Q: What does r²SCAN, from the optical spectrum give for Mg2InGa4 (space group Imm2)?
A: The Drude plasma energy ħω_p is 4.71 eV.

Q: What does the bands' velocities (r²SCAN, with PBEsol's spin-orbit correction) give for B20 SnRh?
A: The r2SCAN plasma frequency is 1.81 eV.